optB88-vdW predicts that ZnCdAl2Cl8 (space group P1) (remark: doubtful: it includes the strain energy of another functional's geometry) has a formation energy referenced to the P-1 phases of CdAlCl4 and ZnAlCl4 of -2.168 meV/atom.